Calculated properties

When C12H6O4·2H2O [P-1] is calculated with r2SCAN+rVV10, the conduction-band effective mass is 5.20 m0.
We ran r2SCAN+rVV10 on Ba8AgBi5 [I-4, #82] and found that its conduction-band effective mass is 1.50 m0.